When neutral V_Se (site 1 of 4) in HgCd3Se4 (Pm) (32-atom simulation cell, with respect to the elemental phases) is calculated with r2SCAN+D4 (remark: doubtful: it includes the strain energy of another functional's geometry), the formation energy is 2.20 eV.